{"compound": "Ga3P2As", "space_group": "P3m1, No. 156", "method": "DFT (PBE)", "crystallographic density D_x [g/cm3]": 4.400, "average nearest-neighbor distance ⟨d_NN⟩ [angstrom]": 2.398, "a-axis length [angstrom]": 3.948, "lattice parameter c [angstrom]": 9.675, "mean Ga-site bond distance (CN = 4) [angstrom]": 2.418}
{"compound": "Ga2NSb", "space_group": "P3m1, No. 156", "method": "DFT (PBE)", "crystallographic density D_x [g/cm3]": 5.739, "average nearest-neighbor distance ⟨d_NN⟩ [angstrom]": 2.176, "a-axis length [angstrom]": 3.712, "lattice parameter c [angstrom]": 6.671, "mean Sb-site bond distance (CN = 4) [angstrom]": 2.651}
{"compound": "aluminum arsenide (AlAs)", "method": "DFT (PBE)", "crystallographic density D_x [g/cm3]": 3.587, "average nearest-neighbor distance ⟨d_NN⟩ [angstrom]": 2.484, "a-axis length [angstrom]": 5.736, "shortest Al nearest-neighbor distance [angstrom]": 2.484, "observed": "density 3.76 g/cm³ (zincblende, calculated from lattice parameter), a = 5.66 Å (zincblende, 291 K)"}
{"compound": "InAlAsBi", "space_group": "P3m1, No. 156", "method": "DFT (PBE)", "crystallographic density D_x [g/cm3]": 5.640, "average nearest-neighbor distance ⟨d_NN⟩ [angstrom]": 2.614, "a-axis length [angstrom]": 4.452, "lattice parameter c [angstrom]": 7.301, "mean Bi-site bond distance (CN = 4) [angstrom]": 2.801}
{"compound": "FeVAs2", "space_group": "Pmn21, No. 31", "method": "DFT (PBEsol)", "crystallographic density D_x [g/cm3]": 7.508, "average nearest-neighbor distance ⟨d_NN⟩ [angstrom]": 2.385, "a-axis length [angstrom]": 3.299, "lattice parameter b [angstrom]": 5.606, "lattice parameter c [angstrom]": 6.137, "mean Fe-site bond distance (CN = 10) [angstrom]": 2.630}
{"compound": "Na3LiBrCl3", "space_group": "Ima2, No. 46", "method": "DFT (PBE)", "crystallographic density D_x [g/cm3]": 1.869, "average nearest-neighbor distance ⟨d_NN⟩ [angstrom]": 2.552, "a-axis length [angstrom]": 8.649, "lattice parameter b [angstrom]": 8.769, "lattice parameter c [angstrom]": 12.29}
{"compound": "hexagonal close-packed osmium", "method": "r2SCAN meta-GGA", "crystallographic density D_x [g/cm3]": 22.49, "average nearest-neighbor distance ⟨d_NN⟩ [angstrom]": 2.678, "a-axis length [angstrom]": 2.739, "lattice parameter c [angstrom]": 4.323, "mean Os-site bond distance (CN = 12) [angstrom]": 2.709, "observed": "density 22.57 g/cm³ (hexagonal, 298 K), a = 2.73, c = 4.32 Å (hexagonal)"}
{"compound": "SnTiNb2S8", "space_group": "P3m1, No. 156", "method": "PBE+D3(BJ)", "crystallographic density D_x [g/cm3]": 4.348, "average nearest-neighbor distance ⟨d_NN⟩ [angstrom]": 2.480, "a-axis length [angstrom]": 3.429, "lattice parameter c [angstrom]": 22.84, "mean Ti-site bond distance (CN = 6) [angstrom]": 2.425}